Calculated properties

crystal; space group; system; theory; remark; result
the gas-phase dissociation GeF3I → GeF2I + F; -; -; r2SCAN-D4//ωB97X-D3(BJ); not checked against measurements; bond dissociation energy at 0 K 4.99 eV
o-hafnium(IV) oxide; Pca21; oxygen divacancy (v_{O}–v_{O}), charge -1, spin 1/2, on the O site with 4 Hf at a mean 2.18 Å and the O site with 4 Hf at a mean 2.18 Å, about C1 symmetry, nucleus: Hf with 6 O at 2.06 to 2.22 Å, 3.4 Å from the atom with the most spin; HSE; "hardly checked against measurements for such a metal; this charge is never the stable one; the electron may be partly the host's own; the orbital term is left out, and may be large; the isotropic part lacks core polarization"; "¹⁷⁷Hf A-tensor eigenvalue of smallest magnitude -12.5 MHz; ¹⁷⁷Hf principal hyperfine coupling constant (middle by magnitude) -15.8 MHz; ¹⁷⁷Hf principal hyperfine coupling constant (largest in magnitude) -18.0 MHz"